Calculated properties

Calculations on F on O's site next to Zn on Al's site in alpha-Al2O3 [R-3c] (charge -2) with r2SCAN meta-GGA yield a mean QTAIM charge q(O) of 3 atoms 2.9 Å from the centre of the defect of -1.69 e, an O QTAIM charge (single atom, 3.0 Å from the defect centre, lower-valued of 2 site types there) of -1.71 e, a net Bader charge of one oxygen atom located 3.0 Å from the center of the defect, for the higher-valued of 2 kinds of site there of -1.61 e, a Bader effective charge of an individual Al atom at a distance of 3.1 Å from the defect center of 2.53 e, a Bader effective charge of an individual O atom at a distance of 3.1 Å from the defect center of -1.68 e and a Bader effective charge of an individual Al atom at a distance of 3.4 Å from the defect center of 2.53 e.